Simulation summary

MnNi12Sb3 (space group P4/mmm, No. 123) by r²SCAN => magnetization 0.39 T, degree of spin polarisation at the Fermi energy 12 %
Eu2IrLiO6 (space group P2_1/c, No. 14) by r²SCAN => magnetization 0.99 T, degree of spin polarisation at the Fermi energy 100 %
Hf2Ni9Sc (space group P4/mmm, No. 123) by r²SCAN => magnetization 0.014 T, degree of spin polarisation at the Fermi energy -41 %
CLaMn2Si2Y (space group Cm, No. 8) by r²SCAN => magnetization 0.002 T, degree of spin polarisation at the Fermi energy -3 %
NpO8PuSc2 (space group Cmmm, No. 65) by r²SCAN => magnetization 0.36 T
FeGa2Pd5 (space group Pbam, No. 55) by r²SCAN => magnetization 0.39 T, degree of spin polarisation at the Fermi energy -54 %
AmO2Rb (space group P6_3/mmc, No. 194) by r²SCAN => magnetization 0.95 T, degree of spin polarisation at the Fermi energy 100 %
La2Sc2Mg15 (space group R-3m) by r²SCAN => magnetization 0.037 T, degree of spin polarisation at the Fermi energy 7 %
Br6CdInPu (space group P-31c, No. 163) by r2SCAN+rVV10 => magnetization 0.18 T
Eu3CdO (space group Pm-3m) by r2SCAN+rVV10 => magnetization 2.09 T, degree of spin polarisation at the Fermi energy 53 %
Ti5Zr (space group C2/c, No. 15) by r²SCAN => magnetization 0.045 T, degree of spin polarisation at the Fermi energy -20 %
O8PbPuV2 (space group C2/m, No. 12) by r²SCAN => magnetization 0.24 T